{"compound": "the reaction Ir(CH2CHCH2)(CH2CHCH)* → Ir(CH2CHCH2)* + CH2CHCH* on Al/Ir-terminated IrAl(110)", "method": "harmonic transition-state theory on optB88-vdW//rev-vdW-DF2", "remark": "the same calculation in rev-vdW-DF2 missed its lab check on barriers", "log10 of the rate constant of the forward reaction in s⁻¹ at 200 °C": 1.5, "log10 of the rate constant of the forward reaction in s⁻¹ at 300 °C": 3.7, "log10 of the rate constant of the forward reaction in s⁻¹ at 400 °C": 5.2, "300 °C reverse rate constant per site at unit coverages, log10(k/s⁻¹)": 10.0}
{"compound": "dissociation of adsorbed SiHN(CH3)2 into adsorbed SiN(CH3)2 and H on the Ni/Si-terminated NiSi(111) surface", "method": "harmonic transition-state theory on r2SCAN+rVV10//rev-vdW-DF2", "remark": "the same calculation in rev-vdW-DF2 missed its lab check on barriers", "log10 of the rate constant of the forward reaction in s⁻¹ at 200 °C": 7.1, "log10 of the rate constant of the forward reaction in s⁻¹ at 300 °C": 8.2, "log10 of the rate constant of the forward reaction in s⁻¹ at 400 °C": 9.0, "300 °C reverse rate constant per site at unit coverages, log10(k/s⁻¹)": 3.8}
{"compound": "the reaction SiF2CH3* → CH3* + SiF2* on Ni-terminated δ-Ni2Si(100) (axes b < a < c)", "method": "harmonic transition-state theory on r2SCAN+rVV10//rev-vdW-DF2", "remark": "the same calculation in rev-vdW-DF2 missed its lab check on barriers; no saddle was found on the path", "log10 of the rate constant of the forward reaction in s⁻¹ at 200 °C": 7.4, "log10 of the rate constant of the forward reaction in s⁻¹ at 300 °C": 8.6, "log10 of the rate constant of the forward reaction in s⁻¹ at 400 °C": 9.5, "300 °C reverse rate constant per site at unit coverages, log10(k/s⁻¹)": 11.3}
{"compound": "the reaction cyclo[C(CH2CH3)(SiCl)CHCHCHCH]* → (EtCp)* + SiCl* on Si-terminated IrSi(011) (axes b < a < c)", "method": "harmonic transition-state theory on rev-vdW-DF2", "remark": "this method missed its lab check on barriers", "log10 of the rate constant of the forward reaction in s⁻¹ at 200 °C": 7.6, "log10 of the rate constant of the forward reaction in s⁻¹ at 300 °C": 8.6, "log10 of the rate constant of the forward reaction in s⁻¹ at 400 °C": 9.2, "300 °C reverse rate constant per site at unit coverages, log10(k/s⁻¹)": 8.7}
{"compound": "reaction Mo(CH3NCH2)(N(CH3)2)3* → Mo(N(CH3)2)3* + CH3NCH2* on Mo(321)", "method": "harmonic transition-state theory on RPBE//rev-vdW-DF2", "log10 of the rate constant of the forward reaction in s⁻¹ at 200 °C": 1.2, "log10 of the rate constant of the forward reaction in s⁻¹ at 300 °C": 3.1, "log10 of the rate constant of the forward reaction in s⁻¹ at 400 °C": 4.4, "300 °C reverse rate constant per site at unit coverages, log10(k/s⁻¹)": -9.3}
{"compound": "SiClCH2CHCH2* decomposition to CH2CHCH2* + SiCl* on an Si-terminated MnP-type RhSi(011) slab with axes labelled so that b < a < c", "method": "harmonic transition-state theory on r2SCAN+rVV10//rev-vdW-DF2", "remark": "the same calculation in rev-vdW-DF2 missed its lab check on barriers", "log10 of the rate constant of the forward reaction in s⁻¹ at 200 °C": 4.6, "log10 of the rate constant of the forward reaction in s⁻¹ at 300 °C": 6.3, "log10 of the rate constant of the forward reaction in s⁻¹ at 400 °C": 7.4, "300 °C reverse rate constant per site at unit coverages, log10(k/s⁻¹)": 7.7}
{"compound": "the reaction CoO(CH2CHCH2)* → CoO* + CH2CHCH2* on Co(0001)", "method": "harmonic transition-state theory on r2SCAN+rVV10//rev-vdW-DF2", "remark": "the same calculation in rev-vdW-DF2 missed its lab check on barriers", "log10 of the rate constant of the forward reaction in s⁻¹ at 200 °C": 3.6, "log10 of the rate constant of the forward reaction in s⁻¹ at 300 °C": 5.3, "log10 of the rate constant of the forward reaction in s⁻¹ at 400 °C": 6.4, "300 °C reverse rate constant per site at unit coverages, log10(k/s⁻¹)": 4.9}
{"compound": "CH3CH(CH2)CH3 transfer from adsorbed Al(CH3CH(CH2)CH3)F to the Al/Rh-terminated RhAl(110) surface leaving adsorbed AlF", "method": "harmonic transition-state theory on RPBE//rev-vdW-DF2", "log10 of the rate constant of the forward reaction in s⁻¹ at 200 °C": 4.1, "log10 of the rate constant of the forward reaction in s⁻¹ at 300 °C": 5.6, "log10 of the rate constant of the forward reaction in s⁻¹ at 400 °C": 6.6, "300 °C reverse rate constant per site at unit coverages, log10(k/s⁻¹)": 7.4}
{"compound": "the reaction SiH2Cl2* → SiH2Cl* + Cl* on Si-terminated NbSi2(10-12)", "method": "harmonic transition-state theory on rev-vdW-DF2", "remark": "this method missed its lab check on barriers", "log10 of the rate constant of the forward reaction in s⁻¹ at 200 °C": 10.3, "log10 of the rate constant of the forward reaction in s⁻¹ at 300 °C": 10.7, "log10 of the rate constant of the forward reaction in s⁻¹ at 400 °C": 10.9, "300 °C reverse rate constant per site at unit coverages, log10(k/s⁻¹)": 4.8, "log10 of the reaction probability per gas-surface collision at 300 °C": 0.0}
{"compound": "conversion of adsorbed MoO(NH2)Cl3 to adsorbed MoO(HCl)(NH)Cl2 on Mo/N-terminated β-Mo2N(001)", "method": "harmonic transition-state theory on optB88-vdW//rev-vdW-DF2", "remark": "the same calculation in rev-vdW-DF2 missed its lab check on barriers; only an estimate, as no saddle converged", "log10 of the rate constant of the forward reaction in s⁻¹ at 200 °C": -1.1, "log10 of the rate constant of the forward reaction in s⁻¹ at 300 °C": 1.4, "log10 of the rate constant of the forward reaction in s⁻¹ at 400 °C": 3.2, "log10 k_r (s⁻¹) for the reverse reaction at 300 °C": 11.0}
{"compound": "surface reaction TaNI(ads) → TaI(ads) + N(ads) on ε-TaN(10-11) with N termination", "method": "harmonic transition-state theory on r2SCAN+rVV10//rev-vdW-DF2", "remark": "the same calculation in rev-vdW-DF2 missed its lab check on barriers; the saddle has no imaginary mode on a rigid slab", "log10 of the rate constant of the forward reaction in s⁻¹ at 200 °C": -3.3, "log10 of the rate constant of the forward reaction in s⁻¹ at 300 °C": -0.5, "log10 of the rate constant of the forward reaction in s⁻¹ at 400 °C": 1.5, "300 °C reverse rate constant per site at unit coverages, log10(k/s⁻¹)": 8.2}
{"compound": "H atom transfer from adsorbed SiHCH3 to the Si-terminated NiSi2(111) surface, leaving SiCH3*", "method": "harmonic transition-state theory on rev-vdW-DF2", "remark": "this method missed its lab check on barriers", "log10 of the rate constant of the forward reaction in s⁻¹ at 200 °C": 9.1, "log10 of the rate constant of the forward reaction in s⁻¹ at 300 °C": 9.8, "log10 of the rate constant of the forward reaction in s⁻¹ at 400 °C": 10.2, "300 °C reverse rate constant per site at unit coverages, log10(k/s⁻¹)": 9.5}